Calculated properties

ωB97M-V/SMD//B3LYP-D4 with no outer waters gives [Ni(NH$_3$)(OH)(H$_2$O)$_4$]⁺ in aqueous solution (spin-1 octahedral complex) a HOMO energy of -9.387 eV, a LUMO energy (may be a diffuse state) of 0.518 eV, a continuum solvation energy of -352.4 kJ/mol and a dipole moment (about the center of mass) of 8.88 D.